Simulation summary

Calculations on one He atom in Si30B8O72 model of borosilicate glass with four B for every 15 Si (at one cell's bottleneck, in a ring of 6 Si, 2 B and 8 O atoms, centred 2.07 Å from the nearest atom of the undisturbed glass, closest contact He to O 2.26 Å) with rev-vdW-DF2 on r²SCAN+rVV10 geometries (remark: not checked against measurements; the glass is a bond-switching model) yield a barrier to permeation (highest point of the easiest path through the glass, relative to the free gas) of 0.30 eV and a barrier to diffusion (highest point of the easiest path through the glass, relative to the lowest site) of 0.36 eV.